r2SCAN on HSE06 geometries gives the vacancy–vacancy complex (V_O–V_O) in cubic yttrium(III) oxide (space group Ia-3, No. 206) (charge -1, spin 1/2, about C2 symmetry, nucleus: O with 4 Y at 2.24 to 2.29 Å, 4.29 Å from the atom with the most spin, mean of 2 alike) a ¹⁷O NQCC of -0.87 MHz and a local spin population from Voronoi analysis of 0.035 electrons. rev-vdW-DF2 gives C14 ZrAl2 (space group P63/mmc) a d_min(Al-Al) of 2.572 Å, a minimum Al-Zr distance of 3.097 Å and a d_min(Zr-Zr) of 3.242 Å. r2SCAN on r2SCAN+rVV10 geometries predicts that a surface O atom (bonded to H and 2 Zn; accepting an H bond from O; 0.1 Å above the adsorbate-free surface's top heavy atom) beside the adsorbed product of the step O-H* + Zr(NMe2)4 → O-Zr(NMe2)3* + HNMe2 on hydroxylated wurtzite ZnO(0001) with a bridging OH density of 5.6 × 10¹⁴ cm⁻² (surface coverage 0.92 nm⁻²) (remark: the slab has an unscreened polarization field; the product may have lower forms) has a net Bader charge of the oxygen atom in the ground state of -1.27 e and a Bader charge of O with the core hole (hole charge included) of -0.83 e. LDA predicts that ZrO2 with the monoclinic P21/c structure and dual cation substitution by Y (6.25%) and Ta (6.25%) (on a (001) polar-phase template at -2% epitaxial strain, in its own energetically favored orientation, one Zr28Y2Ta2O64 quasirandom configuration) (remark: not checked against measurements) has a relative energy (polar Pca2_1 film = 0) of -22.3 meV per formula unit. ωB97M-V//r2SCAN+rVV10 gives the reaction Zr(CH3)3* + F* → Zr vacancy + ZrF(CH3)3(g) at a top Zr atom (originally bonded to 6 F) on amorphous ZrF4 (1.39 nm² cell) (remark: not checked against measurements; one site of one small amorphous model) an energy cost of releasing the etch product from the surface into the gas phase of 2.38 eV. PBE0-D3(BJ)//ωB97X-D3(BJ) predicts that gaseous CuCl(CO) (name: carbonylchlorocopper) (remark: not checked against measurements) has an ionization energy without geometry relaxation of 10.07 eV, an adiabatic ionization potential of 9.97 eV, an EA_vert of 0.55 eV, an adiabatic electron affinity (AEA) of 0.79 eV and an anion vertical detachment energy of 1.23 eV. ωB97M-V//ωB97X-D3(BJ) gives the gas-phase dissociative ionization e⁻ + BH(OH)2 → B(OH)2 + H⁺ + 2 e⁻ (remark: not checked against measurements) a reaction threshold energy from thermochemistry at 0 K of 18.01 eV. ωB97M-V//r2SCAN+rVV10 gives tricarbonyl(trimethylenemethane)ruthenium adsorbed on a full inhibitor layer of 2,2,6,6-tetramethyl-3,5-heptanedione (enol) (bound by Hthd + OH* → C11H19O2* + H2O; 1.4 per nm²), less one molecule per cell, on amorphous SiO2 with 4.1×10¹⁴ OH/cm² (in-plane cell area 1.45 nm²) (remark: not checked against measurements; one patch of a glass that a learned potential made; the slab has a lower form) a molecular E_ads, negative for exothermic adsorption of -0.88 eV.